Calculated properties

vdW-DF2 gives a (110)-oriented surface of monoclinic Y3CoTe (P2_1/m) (film thickness 6.9 Å) (remark: doubtful: it includes the strain energy of another functional's geometry) a surface energy per unit area of 0.92 J/m^2.
PBEsol gives a neutral Sn vacancy (next to 6 Mg and 6 Sn) in rhombohedral MgSn2 (R32) (24-atom simulation cell) an average outward displacement of the defect's nearest neighbors of -0.057 Å and a maximum host-atom displacement of 0.191 Å.
r²SCAN predicts that a (110)-oriented surface of cubic ScHfZn2 (Fm-3m) (film thickness 6.9 Å) has a WF of 4.15 eV.
r²SCAN predicts that triclinic AgLiCdSiSe3S (P1) has an average electron effective mass of 0.21 m0.
PBEsol gives O-site S (site 2 of 3) in orthorhombic tellurium(IV) oxide (Ima2) (1 out of 32) a lattice constant a of 6.884 Å, a lattice parameter b of 13.21 Å, a length of lattice vector c of 4.537 Å, a ⟨d⟩ from the doped site to its 2 NNs of 2.468 Å and a relative change in mean atomic volume of 5.074 %.
HSE06 predicts that Si-site Re in β-cristobalite silicon dioxide (I-42d) (1 out of 16) has a lattice constant a of 5.108 Å, a length of lattice vector c of 7.190 Å, a ⟨d⟩ from the doped site to its 4 NNs of 1.869 Å and a relative change in mean atomic volume of 1.712 %.
PBEsol gives a (010)-oriented surface of monoclinic Fr2Zn2Te3 (C2/m) (film thickness 11.2 Å) (remark: doubtful: the cell's symmetry or starting geometry may have kept it from a lower structure) an EA of 2.59 eV.
PBEsol gives monoclinic Hf3Cd2HgGa6 (C2/m) a mean atomic volume of 17.7 A^3/atom.
MEAM (force field) predicts that tetragonal Mn5FeCo4 (P4/mmm) (remark: without LO-TO splitting) has a highest Γ-point phonon frequency of 247 cm^-1.
PBEsol predicts that tetragonal TaWCr2 (P4/mmm) has a compression modulus of 271 GPa.
HSEsol gives a neutral Si vacancy in trigonal potassium hexahydridosilicate (54-atom simulation cell) a calculated largest energy gap near the Fermi level of 2.510 eV and a calculated E_LUMO − E_HOMO of 2.510 eV.
GAM gives hexagonal CaPt4Ga6 (P-6m2) a DOS within ~0.4 eV of EF of 0.371 states/eV per atom.